First-principles data

monoclinic zirconium oxide in P21/c, point defect S_O, C1-symmetric defect at the 3-fold O site, q = +2 | RPBE at r2SCAN's lattice | bond length S-O (at the defect) 1.725 Å